DFT results

Compound & Space group & Case & Functional & Result \\
\hline
ordered AlSb$_{0.125}$As$_{0.875}$ & #216 & O incorporated on the As sublattice (OAs), ordered alloy, 24g site, 4 Al neighbours at a mean 2.47 Å & hybrid DFT (HSE06) & minimum O–Al interatomic distance in charge state +1 1.92 Å; magnitude of the O displacement from its lattice site for defect charge +1 0.67 Å; minimum O–Al interatomic distance in charge state -1 1.76 Å; magnitude of the O displacement from its lattice site for defect charge -1 1.01 Å \\
Ga7AlAs8 & F-43m & interstitial O, an ordered alloy & hybrid DFT (HSE06) & minimum O–Al interatomic distance in charge state 0 1.70 Å; minimum O–Al interatomic distance in charge state -2 1.84 Å \\